DFT results

r²SCAN+rVV10 gives BaPb2O5 (space group C2/c) a formation energy of -1.55 eV/atom.
r2SCAN gives ScRu4B4 (space group I41/acd) a formation energy of -0.50 eV/atom.
rev-vdW-DF2 predicts that TiSeS (space group P21/m) has a formation energy of -1.27 eV/atom.
r2SCAN gives LiPbP3O9 (space group P-1, #2) a formation energy of -2.28 eV/atom.